DFT results

We ran RPBE on the (001) surface of NaNi34Zn23GaGe5 (space group Cmmm) (remark: on the NaNi6Ge side of (001), next to Ni) and found that its dissociation barrier of adsorbed CO₂ (RPBE) is 0.75 eV.